Crystal; Symmetry; Case; Theory; Result
BN; P-6m2; sheet, 4 layers; r2SCAN+rVV10; "mean nearest-neighbor separation 1.443 Å; average interlayer spacing 3.272 Å"
hexagonal SiC(10-10) surface; #194; 12.4 Å film; DFT-PBEsol; "mean nearest-neighbor separation 2.000 Å; height difference between the highest and lowest nuclei in the film 11.33 Å; shortest interatomic distance 1.959 Å"